Simulation summary

Crystal  Space group  Case  Theory  Strain-induced change in total energy [meV atom⁻¹]  avg. in-plane stress (+ = tension) [GPa]
wurtzite BP  P6$_3$mc  biaxial ε$_∥$ = +0.5%, (10-10) plane  TM  0.774  2.280